First-principles data

vdW-DF2 gives the (10-10) face of Al6Au3Sr2 (P-62m) (6.9 Å thick) a work function of 2.98 eV. HSE06 predicts that the (100) face of WTa2ZrC4 (I-4m2) (8.9 Å thick) has a work function of 3.42 eV. PBEsol gives the (110) face of AlPdPtMg (F-43m) (17.4 Å thick) a work function of 4.46 eV. HSE06 predicts that the (100) surface of ZrRu2Si2 (I4/mmm) (8.1 Å film) has a work function of 4.82 eV. HSE06 predicts that the (10-10) face of MoTiSi (P-62m) (5.9 Å thick) has a work function of 4.14 eV. HSE06 gives the (11-20) surface of Y2TeS (P63/mmc) (4.0 Å film) a work function of 3.53 eV. PBEsol gives the (001) face of CuNiTe (P4/nmm) (11.5 Å thick) a work function of 4.28 eV. BLYP predicts that the (110) face of Au2MnMg (P4/mmm) (4.5 Å thick) has a work function of 3.37 eV.